Calculations on the (101) surface of SrNi4Ga2 (I4/mcm) (13.1 Å film) with r²SCAN+rVV10 yield a work function of 3.46 eV.
Calculations on the (11-20) surface of GdZnPO (#166) (film thickness 5.8 Å) with DFT-HSE06 yield an ionization potential of 4.49 eV.
With DFT-PBEsol, we obtain for LaPd2Ga (#166) an elastic Debye temperature of 234.6 K.
With DFT-r2SCAN, we obtain for the (001) surface of PdAu2Al6 (Immm) (6.3 Å film) a work function of 4.58 eV.
With r²SCAN+D3(BJ)-ATM, we obtain for TiV2Si6 (C222) a volume of 12.8 Å³ per atom.
With SevenNet-l3i5 (machine-learned potential), we obtain for neutral antisite Ni on the B sublattice (Ni_B) in YNi3AlB (#191) (36-atom supercell, elemental reference states) a defect formation energy of 1.53 eV.
With DFT-PBEsol, we obtain for a (110) slab of ordered Rb0.2K0.8F (roughly 11 Å in thickness, corresponding to a {321} face of the cubic parent) a calculated smallest direct gap of 4.386 eV.
With MACE-MPA-0 (machine-learned potential), we obtain for SrCa3Zn (#8) a lowest optical phonon at the zone centre (negative if imaginary) of 38.21 cm⁻¹.
With DFT-r2SCAN, we obtain for Pb substituting for Ga in In2GaAlAs4 (I-42m) (1 in 5) a lattice constant a of 5.925 Å, a lattice constant c of 11.90 Å, a mean distance from the doped site to its 4 nearest neighbours of 2.776 Å and a change in volume per atom of 2.424 %.
Calculations on the (11-20) surface of ZrTa2SiC4 (#156) (film thickness 6.7 Å) with PET-OMat-S (machine-learned potential) yield a surface energy of 1.64 J/m².
With DFT-PBEsol, we obtain for Mg2Pb2TeSSe2 (#2) a volume of 25.0 Å³ per atom.
Calculations on the (110) surface of Cd2SnO4 (#12) (film thickness 12.5 Å) with r²SCAN+rVV10 yield an ionization potential of 6.61 eV.
Calculations on TiNiAl2 (#63) with r²SCAN+rVV10 yield a density of states within about 0.2 eV of the Fermi level of 0.513 states/eV per atom.
Calculations on the (001) surface of CuGaOS (P21/c) (14.7 Å film) with rev-vdW-DF2 (remark: doubtful: it includes the strain energy of another functional's geometry) yield a surface energy of 0.70 J/m².
With DFT-PBEsol, we obtain for Pd at the Co position (Pd_Co) in Ta2Co (#140) (1/8 substitution) a substitution energy of 0.48 eV.
With DFT (LDA), we obtain for Y at the Zr position (Y_Zr) in ZrRu3C (#221) (1/8 substitution) (remark: doubtful: it includes the strain energy of another functional's geometry) a substitution energy of 0.38 eV.